First-principles data

PET-OMat-S (machine-learned potential) predicts that Pd2PtLi in P4/mmm (in the unit cell of MgPtPd2) has a Hill-averaged shear modulus GH of 30.97 GPa, a Hill Young's modulus EH of 83.96 GPa, a C11 of 118.3 GPa, a C12 of 71.74 GPa, a C13 of 95.77 GPa and a C33 of 126.4 GPa.